DFT results

PBEsol predicts that Sr at the Ba position (SrBa) (10-fold site) in rhombohedral barium chromate(V) (Ba$_3$Cr$_2$O$_8$) (space group R$\bar{3}$m) (1-in-6 replacement) has a substitution energy of 0.1 eV.
r2SCAN+D3(BJ) predicts that tetragonal YAu$_2$Al$_2$ (100) (space group I4/mmm) (t$_{film}$ = 8.2 Å) (remark: doubtful) has a near-Fermi-level density of states (DOS, window half-width ≈ 0.2 eV) of 0.526 states/eV per atom.
vdW-DF-cx predicts that orthorhombic Mg$_3$Te$_2$Se (space group Immm) has a harmonic average of the effective mass of holes over crystal directions of 0.497 m0, a G$_{VRH}$ of 37.05 GPa, a Young's modulus (Voigt–Reuss–Hill average) of 90.32 GPa, a Hill-averaged Poisson ratio of 0.219, a longitudinal sound speed in the polycrystalline material of 4.754 km/s and a transverse elastic wave velocity in the polycrystal of 2.852 km/s.
r2SCAN gives orthorhombic WRuCu$_2$Al$_6$ (010) (space group Amm2) (t$_{film}$ = 8.5 Å) an average nearest-neighbor distance of 2.528 Å, a separation of the film's two opposite outermost atomic planes of 6.829 Å and a smallest interatomic separation of 2.450 Å.
r2SCAN gives Mg substituting for Ti in ilmenite NiTiO3 (space group R-3) (1 in 8) a unit-cell parameter a of 5.020 Å, a lattice constant c of 13.62 Å, an average distance from the dopant site to its 6 nearest neighbors of 2.089 Å and a lattice volume change on a per-atom basis of -1.123 %.
BEEF-vdW predicts that a neutral Y vacancy defect (VY) in orthorhombic YCu$_3$Ga$_2$ (space group Cmmm) (36-atom supercell, elemental reference states) (remark: doubtful: it includes the strain energy of another functional's geometry) has an E$_f$ of 3.3 eV.
HISS gives tetragonal Ga$_2$BAs$_3$ (100) (space group I$\bar{4}$m2) (t$_{film}$ = 5.6 Å) a theoretical band gap of 0.0 eV.
BEEF-vdW predicts that the (100) surface of LuAu3 (space group Pmmn) (7.4 Å film) (remark: doubtful) has a near-Fermi-level density of states (DOS, window half-width ≈ 0.2 eV) of 0.377 states/eV per atom.